Computed values

Within LDA, MgHgTe2 (Pmn2_1) (remark: doubtful: it includes the strain energy of another functional's geometry) is found to have a formation energy of -0.46 eV atom⁻¹.